First-principles data

the reaction CH2OH* → CHOH* + H* on Ru(0001) precovered with 3.9 O per nm², 1.02 nm² cell | harmonic transition-state theory on optB88-vdW//rev-vdW-DF2 (remark: the same calculation in rev-vdW-DF2 missed its lab check on clean surfaces' barriers) | lg(k_fwd/s⁻¹) at 200 °C 8.6 | lg(k_fwd/s⁻¹) at 300 °C 9.3 | lg(k_fwd/s⁻¹) at 400 °C 9.9 | log10 of the reverse reaction rate per site in s⁻¹ at unit coverages and 300 °C 7.6